First-principles data

| formula | space group | method | B0 [GPa] |
|---|---|---|---|
| Cd₂Hg₂SeTe₃ | Cm | PET-MAD-S 1.6+D3(BJ) (machine-learned potential) | 42 |
| Li2Sr | Fd-3m | PET-OMat-S (machine-learned potential) | 13 |
| Cr3Fe3Ga2C2 | P-4m2 | MACE-MPA-0 (machine-learned potential) | 163 |
| CoAuSn8 | C222 | SevenNet-0 (machine-learned potential) | 52 |